First-principles data

At the B2GP-PLYP-D3(BJ)//ωB97X-D3(BJ) level, the gas-phase dissociative electron attachment e⁻ + ZrMeCl → ZrCl⁻ + CH3 (remark: not checked against measurements; a ground state's spin is unsure; spin-contaminated) shows a 0 K thermochemical threshold energy of 2.06 eV.
According to r2SCAN+rVV10, the ligand transfer F* + SiCl2(CH3)2 → Cl* + SiFCl(CH3)2, which hands Cl to a top Zr atom (originally bonded to 5 F and 3 O) on F-covered monoclinic ZrO2(-111), 18.0 F atoms/nm² (1.33 nm² supercell) (remark: the starting site has a lower form; the surface is metastable, as it has a lower form) has a r(Cl-Zr) at the TS, bond formed of 2.60 Å, a r(Si-F) at the TS, bond formed of 1.83 Å, a Si-Cl separation at the saddle point (bond broken in the reaction) of 2.57 Å, a F-Zr separation at the saddle point (bond broken in the reaction) of 2.12 Å and an ω_imag at the TS, lower bound on its absolute value of 127 cm-1.
At the HSE06 ΔSCF on r2SCAN+rVV10 geometries level, a surface O atom (bonded to H and Al; level with the surface's top heavy atom; one of 7 alike) of hydroxylated α-Al2O3(0001), with 5.1 terminal OH and 5.1 bridging OH per nm² shows an O 1s XPS binding energy on the vacuum scale with single-line experimental calibration of 537.01 eV and an O 1s relative binding energy (substrate line set to zero) of 0.53 eV.
At the ωB97M-V//ωB97X-D3(BJ) level, the ionizing electron–MnBr(CO) collision in the gas phase that yields the MnBr cation, a neutral CO fragment and 2 free electrons (remark: not checked against measurements) shows a 0 K thermochemical threshold energy of 8.27 eV.